[a mean-field microkinetic model on r2SCAN+rVV10//rev-vdW-DF2 (worse than guessing on published processes)] thermal Rh ALD on Rh(111) (Rh(Me-amd)(CO)2 + H2), doses: 10 Pa for 2 s then 100 Pa for 10 s, with 5 s purges, Me-amd: N,N'-dimethylacetamidinate (remark: this model missed its lab check; the model has no sink for the precursor's carbon, so any that stays limits growth; the slab's lower magnetic state isn't used; self-limited growth): net areal density of Rh atoms added per cycle at 300 °C = 2.4 atoms/nm²